DFT results

r²SCAN shifted to the HSE06 gap run on CuPtF6 (space group P-1) finished: refractive index at 589 nm for light polarized at 6° to a = 1.82, principal refractive index at 589 nm (25° from b) = 1.83, refractive index at 589 nm for light polarized nearly perpendicular to the ab plane = 1.88
HSE run on C4H20MnN4Te2 (space group C2/c) finished: theoretical band gap = 2.32 eV
r²SCAN run on ScRhPdSb (space group F-43m) finished: mean Bader basin volume V_Bader of Sc = 10.2 Å³, mean Bader basin volume V_Bader of Rh = 19.6 Å³, mean Bader basin volume V_Bader of Pd = 18.3 Å³, mean Bader basin volume V_Bader of Sb = 20.2 Å³
r²SCAN+rVV10 run on C17H16BrNO (space group P21) finished: occupation n_2p per N atom = 3.6, occupied N 2p band center relative to the valence band maximum = -5.48 eV, occupation n_4p per Br atom = 5.1, occupied Br 4p band center relative to the valence band maximum = -3.15 eV